{"compound": "H-decorated Σ9 (114)[11̄0] symmetric tilt grain boundary in bcc Mo", "system": "interstitial, 4.75 solute atoms per nm²", "method": "PBEsol + Landauer transport", "remark": "the same calculation in r2SCAN missed its lab check on pure metals' clean boundaries", "solute-induced increase in specific grain boundary resistance [fΩ m²]": -0.092, "area-normalized resistance [fΩ m²]": 0.749, "average reflection probability R [%]": 48.7, "Landauer conductance per unit area [×10¹⁵ S/m²]": 0.6499}
{"compound": "Ru at the grain boundary of a Σ3 (112)[11̄0] symmetric tilt bicrystal of fcc Cu", "system": "substituting for Cu, 6.39 solute atoms per nm²", "method": "LAK + Landauer transport", "remark": "the same calculation in r2SCAN missed its lab check on pure metals' clean boundaries; may not be converged", "solute-induced increase in specific grain boundary resistance [fΩ m²]": 0.389, "area-normalized resistance [fΩ m²]": 0.498, "average reflection probability R [%]": 35.9, "Landauer conductance per unit area [×10¹⁵ S/m²]": 0.7214}